HSE06 run on Hg6Zn3TeS5Se3 in P1, #1, intermediate pair configuration finished: closest separation of the Te atom pair = 4.437 Å
r2SCAN run on Ag4Bi2Sb2TeSe7 in P1, #1, intermediate pair configuration finished: closest separation of the Te atom pair = 4.456 Å